DFT results

r2SCAN predicts that magnesium gallium aluminum oxide (Mg3GaAlO6) in R3m (uniaxial strain ∥ [0001]: +1.5%) (remark: doubtful) has a hole mass (harmonic mean over directions) of 2.828 m_e.